Calculated properties

In8IrLa2 in P4/mmm, no. 123, +2% uniaxial strain along [110] / DFT-PBEsol / calculated band gap 0.00 eV
GaNiAgSc in F-43m, no. 216 / TM (remark: doubtful: it includes the strain energy of another functional's geometry) / energy relative to the P63mc structure 27.37 meV/atom
HfGe in Pnma / optB88-vdW / volume 18.8 Å³/atom
Mo2Ta in P6_3/mmc, no. 194 / DFT-PBEsol / formation energy 0.08 eV/atom
PbB2F8 in P-3m1, no. 164 / HSE06+BSE / binding energy of the lowest direct exciton 1.423 eV / energy of the lowest bright exciton 6.247 eV / refractive index at 589 nm with excitons 1.586
Y3SiN in Cmcm, no. 63 / DFT-r2SCAN / volume 21.0 Å³/atom
MnB4 in Immm, no. 71, +2.4% biaxial strain in the (100) plane / DFT-r2SCAN / net magnetic moment 0.13 μB/atom
GaAu2Mg in Fm-3m, no. 225, +2.4% biaxial strain in the (001) plane, other dimensions held / mBEEF (remark: doubtful) / energy relative to the unstrained cell 13.79 meV/atom
Ni4Pt4Fe in I4/mmm, no. 139 / EAM (force field) / shear modulus (Hill average) 54.70 GPa / Young's modulus (Hill average) 150.5 GPa / elastic constant C11 299.1 GPa / elastic constant C12 123.1 GPa / elastic constant C13 178.2 GPa / elastic constant C33 254.2 GPa
α-Sr2VO4 in I4/mmm, -1.5% biaxial strain in the (100) plane / PBEsol+SOC / net magnetic moment 0.12 μB/atom
Ba3Ta2CrO9 in P-3m1, +2% uniaxial strain along [0001], other dimensions held / DFT-r2SCAN (remark: doubtful) / spin polarisation near the Fermi level -48.05 %
Bi2Cu3KRb2 in R-3m, no. 166, on the lattice of Rb2KCu3Sb2 / HSE12 / calculated band gap 1.89 eV